DFT results

We ran r2SCAN on half-Heusler ZrPtSn (remark: signs depend on the cell's orientation) and found that its Pockels tensor component r41 (electronic part) is 0.87 pm/V.